Calculated properties

r2SCAN+rVV10 gives a supported Mg_4 cluster on SiC(0001) (4H polytype, one terminal H on every top Si site) (lowest heaped or upright form) a shortest Mg-Mg distance in the cluster of 3.02 Å, a nearest-neighbour distance to surface H of 3.38 Å, a cluster net charge from Bader analysis of 0.11 e, a net Hirshfeld spin moment of the cluster of 0.0 Bohr magnetons and an E_adh (vs. isolated cluster at its as-adsorbed geometry, positive if bound) of 0.32 eV. r2SCAN+rVV10 gives Mg_3 cluster on an h-BN monolayer (lowest flat-lying form) a shortest Mg-Mg distance in the cluster of 3.20 Å, a nearest-neighbour distance to surface N of 3.64 Å, a cluster net charge from Bader analysis of 0.14 e, a net Hirshfeld spin moment of the cluster of 0.0 Bohr magnetons and an E_adh (vs. isolated cluster at its as-adsorbed geometry, positive if bound) of 0.43 eV. r2SCAN+rVV10 predicts that the GaAs(110)-supported Mg_2 cluster (bare support) (lowest flat-lying form) has a shortest Mg-Mg distance in the cluster of 3.04 Å, a nearest-neighbour distance to surface Ga of 2.58 Å, a cluster net charge from Bader analysis of 2.55 e, a net Hirshfeld spin moment of the cluster of 0.0 Bohr magnetons and an E_adh (vs. isolated cluster at its as-adsorbed geometry, positive if bound) of 2.88 eV.